DFT results

PET-OMAD-S (machine-learned potential) gives BeSnPBi (space group Cc) a volume of 24.1 Å³ per atom.
r2SCAN meta-GGA predicts that CaC4O4 (space group I41/amd) has an electron effective mass of 2.07 electron masses.
SCAN+rVV10 gives C14H12F12I2N2 (space group P-1) (remark: doubtful) a hole mass (harmonic mean over directions) of 6.140 m_e.
MACE-MPA-0 (machine-learned potential) gives MnCaPH (space group P63mc) (remark: not the ground state) a bulk modulus of 44 GPa.
HSE06 hybrid DFT predicts that Ir4Fe (space group C2/m) ((001) biaxial strain, ε = -2%) has a calculated band gap of 0.00 eV.
HSE06 hybrid DFT gives Ga4CdAs4Se (space group R3m) a lattice constant a of 4.049 Å, a lattice constant c of 50.48 Å, a density of 5.350 g/cm³, a mean distance to the nearest neighbour of 2.473 Å, a shortest distance from Ga to its first shell of neighbours of 2.430 Å and a longest distance from Ga to its first shell of neighbours of 2.473 Å.
HSE12s predicts that SnAgSr (space group P-62m) has a volume of 27.3 Å³ per atom.
r2SCAN meta-GGA predicts that CuRh (space group Pm-3m) has a density of 10.80 g/cm³, a mean distance to the nearest neighbour of 2.552 Å, a lattice constant a of 2.947 Å and a mean distance from the Rh site to its 8 nearest neighbours of 2.552 Å.
WC predicts that Ni7Co3 (space group C2/m) has a density of states within about 0.2 eV of the Fermi level of 1.250 states/eV per atom, a spin polarisation near the Fermi level of -75.36 % and a largest spin moment on one atom of 1.685 μB.
SevenNet-l3i5 (machine-learned potential) gives Zr3ReAl3Si2 (space group P-62m) a bulk modulus of 136 GPa.
rVV10 predicts that TaW2S2Se4 (space group P3m1) has a formation energy of -0.69 eV per atom.
AM05 gives Pd4W3V5 (space group I4mm) (ordered I4mm structure with 33% unlike-atom pairs) (remark: doubtful: it includes the strain energy of another functional's geometry) an energy relative to the I4mm order with 50% unlike pairs of -29.35 meV/atom.
MACE-MPA-0 (machine-learned potential) gives Al5NiAgBa (space group C2/m) a formation energy of -0.32 eV per atom.
r2SCAN meta-GGA predicts that NiSeTe (space group P213) (at 2.5 GPa) (remark: doubtful: the k-mesh, or the interpolation on it, may be too coarse) has a mean distance to the nearest neighbour of 2.512 Å, a shortest distance from Ni to its first shell of neighbours of 2.482 Å and a longest distance from Ni to its first shell of neighbours of 2.572 Å.
GFN1-xTB (tight binding) gives Pt2TiSSe5 (space group P3m1) (remark: doubtful: it relaxed to a cell whose proportions differ from the given one's by over 8%) a volume of 18.3 Å³ per atom.
PET-OMat-S (machine-learned potential) gives Rh4NiPt5 (space group P3m1) (remark: without LO-TO splitting) a highest zone-center phonon of 249 cm⁻¹.
PET-OMat-S (machine-learned potential) predicts that Al3CuNi (space group Imm2) (remark: doubtful: it relaxed to a cell whose proportions differ from the given one's by over 8%) has a shear modulus (Hill average) of 40.03 GPa, a Young's modulus (Hill average) of 108.2 GPa, a Poisson's ratio (Hill average) of 0.351, a longitudinal speed of sound in a polycrystal of 5.880 km/s, a transverse speed of sound in a polycrystal of 2.816 km/s and an elastic Debye temperature of 397.2 K.
DFT-LDA gives SnAuCu4 (space group C2) (remark: doubtful: it includes the strain energy of another functional's geometry) a formation energy of -0.01 eV per atom.
LAK gives TaMg2O3 (space group C2/m) (remark: doubtful: it includes the strain energy of another functional's geometry) a formation energy of -2.18 eV per atom.
r2SCAN meta-GGA gives Ta2Hf3C3N2 (space group I4/mmm) a lowest optical phonon at the zone centre (negative if imaginary) of 92.65 cm⁻¹.
r²SCAN+D3(BJ) gives Ti2Se3Te (space group P-6m2) (-2.4% uniaxial strain along [0001]) a lattice constant a of 3.552 Å, a lattice constant c of 25.15 Å, a density of 5.563 g/cm³, a mean distance to the nearest neighbour of 2.620 Å, a shortest distance from Te to its first shell of neighbours of 2.737 Å and a longest distance from Te to its first shell of neighbours of 2.737 Å.
As measured, unstrained Mo3Te4 (hR15, R-3) has a band gap of 0 eV (a metal, no gap). DFT (PBEsol) predicts that Mo3Te4 (space group R-3) (-1.6% biaxial strain in the (11-20) plane) has a calculated band gap of 0.00 eV.
r2SCAN meta-GGA predicts that Mn3NbTi2 (space group P4/mmm) (uniaxial [001] strain of -1.5%) (remark: doubtful: the k-mesh, or the interpolation on it, may be too coarse) has a density of states within about 0.2 eV of the Fermi level of 0.910 states/eV per atom.
MS0 gives AuLuSi (space group P-6m2) (uniaxial [0001] strain of +0.75%) a density of states within about 0.2 eV of the Fermi level of 0.211 states/eV per atom, an energy relative to the unstrained cell of 0.011 meV/atom and a uniaxial stress, positive in tension of 0.568 GPa.